Computed values

At the PET-OMAD-S (machine-learned potential) level, Al3AsS3Sc (Immm) (remark: doubtful: the cell and its end members may not have kept one structure) shows an alloy formation enthalpy from the I4/mmm parent compounds Sc4AsS3 and Al4AsS3 of 90.98 meV/atom.